Calculated properties

Hf3NbN4 (R-3m), Bi substituting for Nb, 1 in 4 / DFT (PBEsol) / DOS within ~0.4 eV of E$_F$ 0.341 states/eV per atom
monoclinic Ge4 Si5 Sn3 (Cm, monoclinic), neutral point defect V$_{\mathrm{Si}}$ (next to 1 Ge and 3 Sn), 24-site supercell / DFT (PBEsol) / DOS within ~0.4 eV of E$_F$ 0.217 states/eV per atom
cubic Au1 Nb6 Ru1 (Pm-3, cubic), neutral point defect V$_{\mathrm{Nb}}$, 32-site supercell / DFT (PBEsol) / DOS within ~0.4 eV of E$_F$ 0.884 states/eV per atom
monoclinic C1 Ge10 Si1 (Cm, monoclinic), neutral point defect V$_{\mathrm{Ge}}$ (site 4 of 10), 36-site supercell / GFN1-xTB (tight binding) / DOS within ~0.4 eV of E$_F$ 0.298 states/eV per atom
Hf5Zr3C8 (P3m1), neutral Zr vacancy (site 2 of 3), 48-atom cell / HSEsol / DOS within ~0.4 eV of E$_F$ 0.202 states/eV per atom
rhombohedral C1 Mo1 Ti1 (R3m, rhombohedral), neutral point defect V$_{\mathrm{C}}$ (site 2 of 2), 24-site supercell / r²SCAN+SOC / DOS within ~0.4 eV of E$_F$ 0.693 states/eV per atom
monoclinic Hf5 N6 Zr1 (Cm, monoclinic) / HSE12s / DOS within ~0.4 eV of E$_F$ 0.200 states/eV per atom
tetragonal In1 Mg9 Sn2 (P4/mmm, tetragonal) / HSE06 hybrid DFT / DOS within ~0.4 eV of E$_F$ 0.335 states/eV per atom
tetragonal Ru1 Sc2 Zn4 (P4/nmm, tetragonal), point defect Y$_{\mathrm{Sc}}$ (10-fold site), 1/8 substitution / vdW-DF2 / DOS within ~0.4 eV of E$_F$ 0.455 states/eV per atom
Pd3PtAu2Zn2 (I4mm) / r²SCAN+SOC / DOS within ~0.4 eV of E$_F$ 0.302 states/eV per atom
tetragonal Co4 Cu1 Pt5 (P4/mmm, tetragonal), point defect Fe$_{\mathrm{Co}}$ (site 2 of 2), dopant: Fe, 12.5% / r²SCAN+rVV10 / DOS within ~0.4 eV of E$_F$ 0.699 states/eV per atom / spin polarization P close to the Fermi level -52.60 % / total spin magnetic moment of the cell 21.11 Bohr magnetons / maximum atom-resolved spin moment 3.398 Bohr magnetons
hexagonal Mo2 N4 Nb1 Ti1 (P-6m2, hexagonal), neutral point defect V$_{\mathrm{Mo}}$, 32-site supercell / HSE06 hybrid DFT / DOS within ~0.4 eV of E$_F$ 0.275 states/eV per atom
Hf3ZrNb2V2N8 (P1) / r2SCAN meta-GGA / DOS within ~0.4 eV of E$_F$ 0.246 states/eV per atom / E$_{mix}$ (ref. Hf$_2$NbVN$_4$ and Zr$_2$NbVN$_4$, both Cm) -2.089 meV per atom
orthorhombic C5 Ta2 W3 (Amm2, orthorhombic), neutral point defect V$_{\mathrm{C}}$ (site 3 of 3), 30-site supercell / DFT (PBEsol) / DOS within ~0.4 eV of E$_F$ 0.435 states/eV per atom
tetragonal Nb3 Ti1 (P4/mmm, tetragonal) / DFT (PBEsol) / DOS within ~0.4 eV of E$_F$ 1.522 states/eV per atom
rhombohedral Co7 Ge3 Si3 Zr4 (R3m, rhombohedral) / HSE06 hybrid DFT / DOS within ~0.4 eV of E$_F$ 0.436 states/eV per atom
monoclinic C1 Mo5 N7 Nb3 (Pm, monoclinic), neutral point defect C$_{\mathrm{N}}$ (site 3 of 7), 32-site supercell / HSE06 hybrid DFT / DOS within ~0.4 eV of E$_F$ 0.230 states/eV per atom
trigonal C4 Nb1 Si2 Ti1 (P3m1, trigonal), neutral point defect Nb$_{\mathrm{Ti}}$, 32-site supercell / HSE06 hybrid DFT / DOS within ~0.4 eV of E$_F$ 0.235 states/eV per atom
tetragonal Mg2 Rh2 Sr1 (I4/mmm, tetragonal), point defect Li$_{\mathrm{Mg}}$, 1/10 substitution / HISS / DOS within ~0.4 eV of E$_F$ 0.299 states/eV per atom
Cr5Te6Se2 (C2/m), V substituting for Cr (next to 1 Cr, 1 Se and 5 Te), 1 in 10 / DFT (PBEsol) / DOS within ~0.4 eV of E$_F$ 0.470 states/eV per atom / spin polarization P close to the Fermi level 57.91 % / total spin magnetic moment of the cell 27.12 Bohr magnetons / maximum atom-resolved spin moment 2.958 Bohr magnetons
trigonal As3 Ca2 Pd6 (P31m, trigonal) / DFT (PBEsol) / DOS within ~0.4 eV of E$_F$ 0.361 states/eV per atom
orthorhombic Hf3 Ni4 Si4 (Immm, orthorhombic) / DFT (PBEsol) / DOS within ~0.4 eV of E$_F$ 0.374 states/eV per atom
rhombohedral Ir3 V1 Y2 (R-3m, rhombohedral) / HSE06 hybrid DFT / DOS within ~0.4 eV of E$_F$ 0.360 states/eV per atom
AgCu2GaTe4 (Amm2) / r2SCAN meta-GGA / DOS within ~0.4 eV of E$_F$ 0.478 states/eV per atom
tetragonal Pt9 Sb1 Y2 (P4/mmm, tetragonal) / AM05 / DOS within ~0.4 eV of E$_F$ 0.513 states/eV per atom
Cu5Ge (Cmmm) / r²SCAN+rVV10 / DOS within ~0.4 eV of E$_F$ 0.307 states/eV per atom
trigonal C5 Mo1 Si2 Ta2 (P3m1, trigonal), point defect Nb$_{\mathrm{Ta}}$ (site 1 of 2), dopant: Nb, 12.5% / DFT (PBEsol) / DOS within ~0.4 eV of E$_F$ 0.436 states/eV per atom
orthorhombic Nb2 Re1 Se8 W1 (Pmm2, orthorhombic), neutral point defect V$_{\mathrm{Se}}$ (site 3 of 4), 24-site supercell / HSE06 hybrid DFT / DOS within ~0.4 eV of E$_F$ 0.209 states/eV per atom / spin polarization P close to the Fermi level -58.48 % / total spin magnetic moment of the cell 3.977 Bohr magnetons / maximum atom-resolved spin moment 0.612 Bohr magnetons
cubic Co3 Si1 (Fm-3m, cubic) / DFT (PBEsol) / DOS within ~0.4 eV of E$_F$ 1.279 states/eV per atom / spin polarization P close to the Fermi level -65.34 % / maximum atom-resolved spin moment 1.435 Bohr magnetons
PtNiCu2 (I4/mmm), Zn substituting for Ni, 1 in 8 / r2SCAN meta-GGA / DOS within ~0.4 eV of E$_F$ 1.082 states/eV per atom
rhombohedral Ba2 Cr2 O8 Sr1 (R3m, rhombohedral), neutral point defect V$_{\mathrm{Cr}}$ (site 1 of 2), 26-site supercell / r²SCAN+rVV10 / DOS within ~0.4 eV of E$_F$ 0.406 states/eV per atom / spin polarization P close to the Fermi level 46.26 % / total spin magnetic moment of the cell 5.614 Bohr magnetons / maximum atom-resolved spin moment 0.960 Bohr magnetons
monoclinic Al1 Au3 Pd1 (C2/m, monoclinic), neutral point defect Pd$_{\mathrm{Au}}$ (next to 1 Al, 7 Au and 4 Pd), 30-site supercell / DFT (PBEsol) / DOS within ~0.4 eV of E$_F$ 0.322 states/eV per atom